monoclinic HgMoO$_4$ (C2/c) / HISS / computed band gap 4.46 eV
monoclinic Pb$_2$ZnO$_2$Br$_2$ (C2/m) / r²SCAN+rVV10 / lowest optical phonon at the zone centre (negative if imaginary) 61.88 cm⁻¹
orthorhombic YZrPd$_2$ (Amm2) / DFT (PBEsol) / bulk modulus 116 GPa
tetragonal CsNaCdS$_2$ (I$\bar{4}$m2) / DFT (PBEsol) / elastic constant C13 12.89 GPa / elastic constant C33 34.10 GPa / elastic constant C44 8.21 GPa / Poisson's ratio (Hill average) 0.273 / longitudinal speed of sound in a polycrystal 3.182 km/s / transverse speed of sound in a polycrystal 1.779 km/s
trigonal NbMo$_2$Se$_2$Te$_4$ (P3m1), biaxial ε$_∥$ = -3%, (0001) plane / r²SCAN+rVV10 (remark: without LO-TO splitting) / highest zone-center phonon frequency 311 cm-1
SrCaLa2Pt8 (C2/m) / DFT (PBEsol) / volume 22.2 Å³/atom
HfZrSnTe6 (P3m1) / optPBE-vdW / formation energy -0.60 eV/atom
GaAlN2 (P4/mmm), +1.5% uniaxial strain along [100] / N12 / energy relative to the unstrained cell 2.751 meV/atom / uniaxial stress, positive in tension 6.797 GPa
hexagonal CaAlPO (P6$_3$mc) / PET-MAD-S 1.6+D3(BJ) (machine-learned potential) / lowest optical phonon at the zone centre (negative if imaginary) 102.3 cm⁻¹ / mean lattice thermal conductivity at 300 K 12.62 W/(m K) / lattice thermal conductivity across the c axis at 300 K 14.09 W/(m K) / lattice thermal conductivity along the c axis at 300 K 9.691 W/(m K) / mean lattice thermal conductivity at 300 K with a single isotope of each element 12.80 W/(m K)
orthorhombic Mg$_2$MnHf$_3$Ir$_6$ (Immm) / hybrid DFT (HSE06) / volume 15.9 Å³/atom
rhombohedral SrVF$_6$ (R$\bar{3}$m) / AM05 / net magnetic moment 0.12 μB/atom
trigonal ScAlWO$_6$ (P$\bar{3}$1c) / MACE-MPA-0+D3(BJ) (machine-learned potential) (remark: without LO-TO splitting) / highest zone-center phonon frequency 794 cm-1
Sc4In2N (I4/mmm) / AM05 (remark: doubtful: it includes the strain energy of another functional's geometry) / formation energy -0.89 eV/atom
trigonal Pd$_2$Fe$_7$ (P$\bar{3}$1m), at the lattice parameters of Co$_2$Fe$_7$ / HSEsol / computed band gap 0.00 eV
monoclinic AgGa$_2$S$_3$I (Cm) / hybrid DFT (HSE06) / lattice constant a 12.91 Å / lattice constant b 3.757 Å / lattice constant c 7.334 Å / density 4.443 g/cm³ / mean distance to the nearest neighbour 2.355 Å / β of the conventional cell 98.76 °
Cs2SnCl2Br2 (I4/mmm) / DFT (PBEsol) / formation energy -1.59 eV/atom